{"formula": "Mg2ZnS2Se (100) surface", "sg": "Cmc2_1", "case": "11.9 Å film", "xc": "DFT (PBEsol)", "computed smallest direct gap [eV]": 2.738}
{"formula": "rutile HfO2", "sg": "P42/mnm", "case": "(001) surface, 4.8 Å film", "xc": "HSE06@PBE", "computed smallest direct gap [eV]": 4.114, "measured": "bulk HfO2 (phase not stated): smallest direct gap 5.9 eV"}
{"formula": "Ca2SnTe3", "sg": "P-3m1", "case": "(11-20) surface, 4.5 Å film", "xc": "GW (G0W0@r2SCAN)", "computed smallest direct gap [eV]": 3.937}
{"formula": "BaCdAsF (100) surface", "sg": "P4/nmm", "case": "13.1 Å film", "xc": "HSE06 hybrid DFT", "computed smallest direct gap [eV]": 1.667}